formula, space group, case, method, remark, effective mass of electrons [m0]
ordered Sn0.5Ge0.5Se1.25S0.75, -, "sheet, +1.2% biaxial strain in its plane", DFT-PBEsol, -, 0.37
Li2 O6 Sb1 V1, "R-3, #148", -, vdW-DF-C09, -, 1.02
ordered MgSn0.5Si0.5O3, "R3, #146", -, DFT (r2SCAN), -, 0.40
marcasite FeS2, "Pnnm, #58", -1.5% biaxial strain in the (001) plane, DFT-PBE, -, 1.48
Ge2 S5 Sc2, "P-3m1, #164", -, revPBE, -, 0.39
ordered Ge1.5Si1.5N4, "P-6, #174", +0.5% biaxial strain in the (0001) plane, optB88-vdW, -, 0.36
ordered SrHf0.5Zr0.5O3, "Amm2, #38", -, DFT-PBE, -, 0.59
ordered Sc0.375In0.25Al0.375N, "Cm, #8", "+2.25% biaxial strain in the (010) plane, other dimensions held", SCAN, -, 1.34
Al2 B1 N6 Sc3, "P3m1, #156", -, DFT-PBE, doubtful, 0.74
InGaAl2O6, R3, +1.5% biaxial strain in the (0001) plane, DFT-PBEsol, -, 0.28
Ga1 N3 Sc1 Y1, "P3m1, #156", -, DFT-PBEsol, -, 0.35
Mg1 Se3 Zn2, "Imm2, #44", "+4.5% uniaxial strain along [001], other dimensions held", GLLB-SC, -, 0.16
K1 O6 Sc1 Zr2, "Pmm2, #25", -, optB86b-vdW, -, 2.77
Mg2 N5 P3 Si4 Zn2, "P1, #1", "+2% uniaxial strain along [100], other dimensions held", DFT-PBE, -, 0.59
Cu2 Mg1 O4 Ti1, "C2/m, #12", -, DFT-PBE, -, 0.82
Ge1 In2 O7 Si1, "Cm, #8", -, DFT-PBE, -, 0.29